First-principles data

| formula | symmetry | system | experiment | functional | heat of formation [eV/atom] |
|---|---|---|---|---|---|
| BaTiS3 | P63cm | - | - | r2SCANh | -2.0 |
| Co1 Nb1 O6 Sn1 | No. 4 | - | - | r2SCAN+U+rVV10 | -2.1 |
| H1 Mn3 O11 Rh4 | No. 187 | - | - | r²SCAN | -1.4 |
| WRh3As5 | P21/c | - | - | r2SCAN+rVV10 | -0.4 |
| Ge1 O1 | No. 12 | nonmagnetic calculation | Ge1 O1 (phase not stated): formation enthalpy -254.98 kJ/mol (298 K) | r2SCAN+rVV10 | -1.2 |
| Na2CuO2 | Cmc21 | - | - | r2SCAN+U | -1.3 |
| Sc2InN3 | Cmc21 | - | - | r²SCAN | -1.3 |
| C1 Cu1 Ge1 | No. 143 | - | - | r²SCAN | 0.1 |
| Pd2 Rh1 | No. 71 | - | - | r²SCAN | 0.1 |
| Au1 Co1 V1 | No. 129 | - | - | PBEsol | -0.1 |
| N3 Nd1 Tl1 V1 | No. 14 | nonmagnetic calculation | - | r²SCAN | -1.0 |
| ordered In$_{0.25}$Ga$_{0.75}$N | No. 26 | - | - | r²SCAN | -0.5 |
| La2 Ni1 S5 Zn1 | No. 62 | - | - | r2SCAN+rVV10 | -1.7 |
| B2 Ba2 F14 Si1 | No. 12 | - | - | r²SCAN | -3.6 |
| O4 V1 Y1 | No. 14 | - | - | r²SCAN | -3.2 |
| At3 O4 P1 | No. 13 | - | - | r2SCAN+rVV10 | -1.1 |
| Ag1 Al2 Cr1 | No. 123 | - | - | r²SCAN | -0.1 |
| La1 Nb1 O3 | No. 29 | - | - | r²SCAN | -3.2 |
| CrB-type ScSi | Cmcm | - | - | r²SCAN | -0.9 |
| N4 Ni1 W1 Zr1 | No. 13 | - | - | r²SCAN | -0.7 |
| As2 Mn2 Se5 | No. 194 | - | - | r2SCAN+rVV10 | -0.5 |
| Hf1 O6 Ru1 Zn1 | No. 113 | - | - | r²SCAN | -2.0 |
| Ir1 O7 Ta2 | No. 52 | - | - | r2SCAN+rVV10 | -2.4 |
| Mo2 Rh1 Te4 | No. 2 | - | - | r2SCAN+rVV10 | -0.3 |